r2SCAN predicts that the (100) face of tetragonal Fe₇Co (No. 139) (5.9 Å slab) has a net magnetization of 2.7 Bohr magnetons per atom.